DFT results

Task: estimate the r²SCAN+rVV10 result for KNb(BO₃)₂ in #148.
Answer: computed band gap 3.2 eV

Q: What does r2SCAN meta-GGA give for Ca₄GeN₄ in #218?
A: The net magnetization is 0.0 Bohr magnetons per atom.

Q: What does DFT (PBEsol) give for YZn₂ in #74?
A: The volume per atom is 19 Å^3/atom.

Task: estimate the HSE06 hybrid DFT result for layered perovskite LiYTiO₄ in #113.
Answer: computed band gap 4.1 eV

Q: What does r2SCAN meta-GGA give for LaB₄ in #127?
A: The net magnetization is 0.0 Bohr magnetons per atom.

Q: What does r2SCAN meta-GGA give for interstitial H in WMoB2 in I41md?
A: The binding energy for single-H insertion is -1.48 eV, the effective volume of one added hydrogen atom is 3.2 Å3 and the net cell magnetic moment change ΔM for one added H atom is 0.00 μ_B.

Q: What does r2SCAN meta-GGA give for BiBO₃ in #14?
A: The formation energy is -2.0 eV/atom.

Task: estimate the HSE06 hybrid DFT result for threefold-coordinated oxygen vacancy adjacent to Sn and Sr in 5 nm HfO₂ on 2.6 nm SiO₂.
Answer: BE 2.71 eV

Measurements on SiC (cubic, F-43m) find an ionisation energy of 7 eV (photoemission threshold) and an electron affinity of 4 eV (300 K, electron photoemission).
Q: What does r²SCAN+rVV10 give for the (110) facet of β-SiC (atoms: as cut)?
A: The E_vac − E_VBM (semilocal DFT) is 6.10 eV and the electron affinity at the semilocal level is 4.42 eV.

Q: What does r2SCAN meta-GGA give for Zn₄P₆ON₁₂ in #217?
A: The ρ_calc is 4.06 g/cm³, the E_compound − E_competing phases is -15 meV per atom and the E_coh is 4.45 eV/atom.

Task: estimate the r2SCAN meta-GGA result for the (10-13) surface of BP in P3m1 (remark: may be polar).
Answer: specific surface energy 2.4 J/m^2

Q: What does VASP (PBEsol) give for Ta-doped WS₂ (10^19.47 cm⁻³) grown at 650 °C with an anion share of 0.3?
A: The log₁₀(p/cm⁻³) is 18.95, the acceptor level EA is 0.110 eV, the decimal logarithm of the solubility in atoms per cubic centimetre is 20.71 and the supersaturation in energy terms is -0.644 eV.